Simulation summary

* Ta3Mn2Pd (P4/mmm): PBEsol density 14.36 g/cm³, mean distance to the nearest neighbour 2.638 Å, lattice constant a 2.949 Å, lattice constant c 10.09 Å, mean distance from the Ta site to its first shell of neighbours 2.803 Å
* NbMo3 (Immm): r2SCAN density 9.765 g/cm³, mean distance to the nearest neighbour 2.744 Å, lattice constant a 3.185 Å, lattice constant b 4.504 Å, lattice constant c 9.028 Å, mean distance from the Nb site to its 14 nearest neighbours 2.944 Å
* ScCu5Sb (P4/mmm): r2SCAN density 7.334 g/cm³, mean distance to the nearest neighbour 2.648 Å, lattice constant a 3.730 Å, lattice constant c 7.884 Å, mean distance from the Cu site to its first shell of neighbours 2.684 Å
* cubic double perovskite lead cobalt tungstate: r2SCAN density 9.918 g/cm³, mean distance to the nearest neighbour 2.119 Å, lattice constant a 7.960 Å, mean distance from the Pb site to its 12 nearest neighbours 2.815 Å
* TiSn2NbTe8 (P3m1): r2SCAN+D3(BJ) density 6.473 g/cm³, mean distance to the nearest neighbour 2.863 Å, lattice constant a 3.930 Å, lattice constant c 26.83 Å, mean distance from the Te site to its 3 nearest neighbours 2.864 Å
* Sr6AsP2At3 (C2/m), C2/m order with 33% unlike pairs: HSE06 density 4.906 g/cm³, mean distance to the nearest neighbour 3.185 Å, lattice constant a 7.935 Å, lattice constant b 13.74 Å, lattice constant c 16.26 Å, β of the conventional cell 99.36 °
* K2WF6 (P-62m): PBEsol density 5.162 g/cm³, mean distance to the nearest neighbour 2.256 Å, lattice constant a 6.416 Å, lattice constant c 3.393 Å, mean distance from the W site to its 9 nearest neighbours 2.149 Å
* SrAuCuGe2 (I-4m2): r2SCAN density 8.210 g/cm³, mean distance to the nearest neighbour 2.710 Å, lattice constant a 4.375 Å, lattice constant c 10.43 Å, mean distance from the Au site to its 4 nearest neighbours 2.564 Å